* the gas-phase dissociative electron attachment e⁻ + InH2Br → InHBr⁻ + H: PBE0-D3(BJ)//ωB97X-D3(BJ) (remark: not checked against measurements) thermochemical onset at 0 K 0.60 eV
* AlN, P-for-Al substitution (PAl), charge +1, spin 1/2, about Cs symmetry, nucleus: Al with 4 N at 1.88 to 1.90 Å, 5.18 Å from the atom with the most spin, mean of 2 alike: PBEsol on HSE06 geometries (remark: this charge is never the stable one; the isotropic part lacks core polarization) ²⁷Al Fermi contact coupling A_iso 16.7 MHz, b(²⁷Al) = (A_∥ − A_iso)/2 0.49 MHz
* vacancy-compensated Zn-doped wurtzite GaN (Zn on 18.8% of cation sites, vacancies on 6.25% of N sites), fully relaxed, single Ga₃₉Zn₉N₄₅ SQS: r2SCAN+rVV10 (remark: not checked against measurements) c-axis longitudinal speed of sound under open-circuit conditions 7.42 km s⁻¹
* fluorinated wurtzite ZnO(10-10) with 11.9 F/nm², reaction Zn(HCOO)* + F* + HCOOH(g) → Zn(HCOO)2* + HF(g) at a top Zn atom (originally bonded to 4 F and 1 O), simulation cell with a 1.34 nm² cross-section parallel to the surface: HSE06-D3(BJ)//r2SCAN+rVV10 (remark: not checked against measurements; the surface is metastable, as it has a lower form) reaction energy of ligand uptake -0.61 eV
* HfO₂(-111) (monoclinic, chlorinated surface, 9.2 Cl/nm²), reaction Hf(CH3)3* + Cl* + CH4(g) → Hf(CH3)4* + HCl(g) at a top Hf atom (originally bonded to 4 O and 3 Cl), simulation cell with a 1.31 nm² cross-section parallel to the surface: HSE06-D3(BJ)//r2SCAN+rVV10 (remark: not checked against measurements; includes the strain of a crowded layer; may include a rearrangement of the surface) reaction energy of ligand uptake 2.49 eV
* one Au atom on a free-standing 1H-WSe₂ sheet with an isolated W vacancy: rev-vdW-DF2 on r2SCAN+rVV10 geometries (remark: the same calculation in r2SCAN+rVV10 missed its lab check) E_ads at the most favorable site, referenced to the isolated atom, positive for binding 3.22 eV, E_TS (through-sheet penetration, free atom = 0) -3.17 eV, energy of the lowest-energy site referenced to the adatom on the pristine sheet -2.36 eV, E_TS for penetration vs. adatom on the pristine sheet -2.30 eV
* zinc-blende CdS (F-43m), N on S's site, with the pure elements as reservoirs: rev-vdW-DF2 with HSE06 band edges (remark: not checked against measurements) ΔH_f (E_F = E_VBM + E_g/2) 3.47 eV, stable charge state q at midgap E_F -1 e
* amorphous In-Ga oxide (In:Ga = 1:1), O atom (neighbours Ga at 1.92 Å (which has 4 O), Ga at 2.09 Å (5 O), In at 2.25 Å (6 O), In at 2.28 Å (6 O)), defect-free, quenched sample 1, 1 eV broadening, energy scale calibrated to ZnO's measured peak: LAK with a full core hole on r2SCAN geometries (remark: such values missed their lab check; a learned potential made the glass) oxygen K-edge photoabsorption onset (defined by σ reaching 0.25 Mb) 532.48 eV, center of gravity of the O K-edge absorption from 528 to 548 eV 538.24 eV, energy of the 1st of 3 peaks in the oxygen K-edge X-ray absorption spectrum 533.9 eV, photon energy of O K-edge absorption peak 2 of 3 537.3 eV, E_peak (O K-edge absorption, peak 3 of 3) 539.2 eV
* the reaction CH3N(C)CH* → CH3NC* + CH* on Rh(111): RPBE//rev-vdW-DF2 transition-state energy relative to the adsorbed reactant 0.75 eV
* (110)-oriented silicon in which every top surface atom carries one H atom, etch step (*Si)(*SiH)2SiH + HBr(g) → (*Si)(*SiH)2SiBr + H2(g) (HBr replacing H), computational cell spanning 1.25 nm² in the surface plane: r2SCAN+rVV10 (remark: this method missed its lab check on barriers) activation energy E_a with respect to the adsorbed reactant state 1.21 eV, saddle-point energy relative to the separated-reactant asymptote 1.08 eV, reverse activation barrier with respect to the adsorbed final state 1.19 eV
* NaZn4Sb3 (P63/mmc), r2SCAN structure: PBEsol (remark: its Fermi surface is small, so slight doping could change this greatly; it has a gap, or nearly one, in some functional, so may be no metal) specific Sharvin conductance, (0001) plane 0.00967 ×10¹⁵ S/m², specific Sharvin conductance, (10-10) plane 0.0328 ×10¹⁵ S/m², specific Sharvin conductance, (11-20) plane 0.0331 ×10¹⁵ S/m², specific Sharvin conductance, (10-11) plane 0.0324 ×10¹⁵ S/m²
* reaction of ZnCl₂ with Si₂H₆ to form Zn(SiH₃)Cl and SiH₃Cl in the gas phase: ωB97M-V//ωB97X-D3(BJ) (remark: not checked against measurements) molar reaction enthalpy Δ_rH at T = 298 K -8.9 kJ/mol, Δ_rG(100 °C, 1 bar) -13.3 kJ/mol, Δ_rG(200 °C, 1 bar) -14.2 kJ/mol, Δ_rG(300 °C, 1 bar) -15.0 kJ/mol, Δ_rG(400 °C, 1 bar) -15.6 kJ/mol
* reaction Co(tmeda)Cl2* → Co(tmeda)Cl* + Cl* on Co/Si-terminated CoSi(100), tmeda: tetramethylethylenediamine: RPBE//rev-vdW-DF2 (remark: this method puts whole depositions too far uphill) ΔE_rxn (species adsorbed separately) 0.07 eV
* TiAl₃ (I4/mmm), In-for-Ti substitution (InTi): r2SCAN q_Bader(In) -0.64 e, In site moment, m(In) 0.0 Bohr magnetons, relaxation volume ΔV_rel 9.9 Å3, nearest In–Al separation 2.80 Å
* clean (111) facet of Cu, reaction Ru(tmm)(CO)3 → Ru(CO)3* + tmm* (Ru(tmm)(CO)3 = tricarbonyl(trimethylenemethane)ruthenium) at a full inhibitor layer of 1-octanethiol (bound by OctSH → C8H17S* + ½ H2; 6.1 per nm²), cell footprint 1.48 nm²: r2SCAN+rVV10 (remark: not checked against measurements; from a constrained structure, not a true saddle; the inhibitors move aside, over an unknown barrier) ΔE‡ relative to the separated reactants 8.36 eV, reaction barrier from the adsorbed state 8.67 eV, TS energy on the inhibited surface relative to that on the uninhibited surface, each at its best site 8.90 eV
* H₃O⁺-promoted hydrolysis of the Si–N bond of the Si3N4 model cluster Si(NH₂)₃-NHSiF₃ in water, 3 extra explicit H2O, [etchant] = 1 M, associative pathway: PBE0-D3(BJ)/SMD//B3LYP-D4 (remark: this method missed its lab check; probably overstates the barrier, as another protonated group would leave first; ωB97M-V's Si-N barriers are far below those from measured etch rates) maximum Gibbs energy rise from the reactants or any minimum to a later transition state at 25 °C 105.3 kJ/mol, decadic logarithm of the Eyring–Polanyi rate per bond in s⁻¹ at 25 °C with etchant at 1 mol dm⁻³ -5.7
* wurtzite GaN (P63mc), interstitial Co, charge +2, spin 3/2, about C3v symmetry, nucleus: Ga with 4 N at 1.93 to 2.00 Å, 4.04 Å from the atom with the most spin, mean of 3 alike: r2SCAN on HSE06 geometries (remark: the isotropic part lacks core polarization; in a test radical the isotropic part was over 25% off the all-electron value) isotropic hf interaction constant a of ⁶⁹Ga 6.49 MHz, axial hyperfine coupling constant b of ⁶⁹Ga (with A∥ = a + 2b) 1.07 MHz
* bare Mo(110), reaction InMe3 → InMe2* + Me* (InMe3 = trimethylindium) at a full inhibitor layer of aniline (bound by aniline → C6H6N* + ½ H2; 2.6 per nm²), 1.54 nm² cell, gas at 10 Pa: transition-state theory on rev-vdW-DF2//r2SCAN+rVV10 (remark: not checked against measurements; an unconfirmed saddle; its electronic state is in doubt; the product can fall back, so it assumes a further step that takes 1 s; with estimated vibrations) log₁₀ of the net reaction rate per surface site (s⁻¹) at 150 °C, side reactions ignored -28.8, log₁₀ of the net reaction rate per surface site (s⁻¹) at 250 °C, side reactions ignored -26.1, log₁₀ of the net reaction rate per surface site (s⁻¹) at 350 °C, side reactions ignored -24.3
* amorphous indium gallium zinc oxide with an atomic ratio of In:Ga:Zn = 10:1:1, In atom (bonded to 5 O at 2.08 to 2.25 Å), non-defective cell, melt-quench realization 1: LAK on r2SCAN geometries (remark: such values missed their lab check, which had only other elements; a learned potential made the glass) ¹¹⁵In NMR quadrupolar coupling parameter C_Q 229 MHz
* gas-phase ion-pair formation e⁻ + Ni(CO)3(NCMe) → Ni(CO)2(NCMe)⁻ + CO⁺ + e⁻, NCMe: acetonitrile: B2GP-PLYP-D3(BJ)//ωB97X-D3(BJ) (remark: not checked against measurements) thermochemical onset at 0 K 15.27 eV
* α-cristobalite SiO₂(101) surface with 4.9 single silanol groups per nm², C atom (in C9H23HfN2O; bonded to 3 H and N; 3.0 Å above the adsorbate-free surface's top heavy atom) of the adsorbed product of the step O-Hf(NEtMe)3* + iPrOH → O-Hf(NEtMe)2(OiPr)* + HNEtMe (earlier: Hf(NEtMe)4 binds at O-H and loses NEtMe as HNEtMe), at a coverage of 0.61/nm²: r2SCAN ΔSCF on r2SCAN+rVV10 geometries (remark: its lab check passed, but had no case like this; the product may have lower forms) E_B(C 1s) (adsorbate-free surface E_vac = 0, calibrated to one experimental line) 291.01 eV
* ZrO₂:La,Ge (P21/c monoclinic), La on 6.25% and Ge on 3.12% of cation sites, compensating vacancies on 1.56% of O sites, fully relaxed, single Zr₂₉La₂GeO₆₃ SQS: LDA (remark: not checked against measurements) direction-averaged optical permittivity 5.21
* gas-phase reaction SbPhCl2 → SbCl2 + Ph: ωB97M(2)//PBE0-D3(BJ) (remark: not checked against measurements) BDE_298 294.7 kJ/mol
* B at the coincidence interface of Ir(111) with Ti(0001), one solute atom per 1.02 nm², matched at 16:13 surface cells, rotated by 13.9°, Ti strained by 2.7% and 2.7%: RPBE (remark: not checked against measurements; an idealized interface, with no sites tried inside the Ti; the interface's composition is only metastable) ΔE_seg for the lowest-energy segregation site, bulk Ir interstitial reference (negative = attractive) -1.19 eV
* CoCp2 adsorbed on bare TiN(100), molecularly adsorbed at 0.86 per nm²: vdW-DF2 (remark: the same calculation in r2SCAN+rVV10 missed its lab check) energy of adsorption, negative when adsorption is favorable -0.63 eV
* [CeF(H₂O)₇]3+ (solvent: water), SAPR-8, S = 0: B3LYP-D4/C-PCM with 12 explicit outer waters average Ce–F bond length 2.071 Å, average cerium–water bond length 2.462 Å, number of H-bonds donated to outer-shell waters 12, H-bond count with outer waters (solute as acceptor) 1
* HfSiO4 (I41/amd), Sb on Hf's site, charge -1: r2SCAN avg. Bader charge (4 O sites, 2.2 Å from defect center) -1.49 e, avg. Bader charge (4 O sites, 2.4 Å from defect center) -1.49 e, avg. Bader charge (2 Si sites, 3.0 Å from defect center) 3.19 e, avg. Bader charge (4 Hf sites, 3.6 Å from defect center) 2.73 e, net atomic charge from Bader analysis for one Si atom 3.7 Å from the center of the defect 3.18 e
* amorphous indium gallium zinc oxide with an atomic ratio of In:Ga:Zn = 1:3:6, Zn atom (neighbours O at 1.98, 1.98, 1.99 and 2.06 Å; nearest metal Zn at 2.86 Å; 1.88 Å from the defect) at an O vacancy (charge +1; the missing O was bonded to 2 Ga and 2 Zn; nearest metals Ga at 1.8 Å, Zn at 1.9 Å, Ga at 2.4 Å, Zn at 2.4 Å and Ga at 3.5 Å): HSE06 on r2SCAN geometries (remark: not checked against measurements; a learned potential made the glass; the isotropic part lacks core polarization; this form is never the stable one in HSE06) isotropic ⁶⁷Zn hyperfine coupling constant 10.8 MHz, ⁶⁷Zn hyperfine coupling A_xx (smallest-magnitude principal value) 8.2 MHz, ⁶⁷Zn hyperfine tensor eigenvalue of second-largest magnitude 10.4 MHz, ⁶⁷Zn hyperfine principal value (largest in magnitude) 13.9 MHz
* pair of neutral B atoms in vacuum, pair potential normalized to the Coulomb repulsion of the bare nuclei, lowest electronic state obtained: scalar-relativistic r2SCAN (remark: not checked against measurements) screening function φ(1.2 Å) -0.00267, screening function φ(1.3 Å) -0.00915
* gaseous Rh(SiH3)(CO)4, name: tetracarbonyl(silyl)rhodium: ωB97M-V//ωB97X-D3(BJ) E(cation, optimized) − E(cation, neutral geometry) -1.10 eV
* amorphous In-Ga-Zn oxide (In:Ga:Zn = 4:2:3), O atom (bonded to 2 In and 2 Ga; 3.34 Å from the defect) at interstitial H (charge +1; as a hydroxyl; nearest metals Zn at 2.3 Å, Zn at 2.4 Å, In at 2.7 Å, In at 2.8 Å and Ga at 2.9 Å): LAK on r2SCAN geometries (remark: such values missed their lab check; a learned potential made the glass; the structure isn't a minimum in HSE06; includes a lasting rearrangement of the glass) ¹⁷O C_Q -1.94 MHz
* dissociation of adsorbed AlHBr into adsorbed AlH and Br on W(110): optB88-vdW//rev-vdW-DF2 (remark: this method puts whole depositions too far uphill) ΔE_rxn (species adsorbed separately) -0.09 eV